According to harmonic transition-state theory on RPBE//rev-vdW-DF2, cyclo[CCCHCH(O)CHCH](ads) → CCHCH(O)CHCHC(ads) on Ru(101̄5) has a log10(k1/s⁻¹), forward step, T = 200 °C of 4.7, a log10(k1/s⁻¹), forward step, T = 300 °C of 6.2, a log10(k1/s⁻¹), forward step, T = 400 °C of 7.3 and a base-10 logarithm of the reverse reaction rate constant in s⁻¹ at 300 °C of 4.9.
At the harmonic transition-state theory on RPBE//rev-vdW-DF2 level, the reaction Mo(OH)* → Mo* + OH* on Mo(110) shows a log10(k1/s⁻¹), forward step, T = 200 °C of 9.5, a log10(k1/s⁻¹), forward step, T = 300 °C of 10.1, a log10(k1/s⁻¹), forward step, T = 400 °C of 10.5 and a common logarithm of the rate constant of the back reaction in s⁻¹ per site, at 300 °C and unit coverages of 8.0.